Within GGA-PBEsol, interstitial vanadium diffusion in m-hafnium(IV) oxide (path: the lowest for long-range travel along one line, charge +2) (remark: a rival form or path lies close; the supercell may bias an open shell's anisotropy; not checked against measurements) is found to have a biaxial strain sensitivity of the activation energy for migration, (001) plane, tension positive of -150 meV/% and a strain coefficient of the migration energy under uniaxial tension along [100] of -105 meV/%.